Computed values

We ran PBEsol on tetragonal Fe2CoNi [P4/mmm] and found that its magnetic moment is 1.99 Bohr magnetons per atom.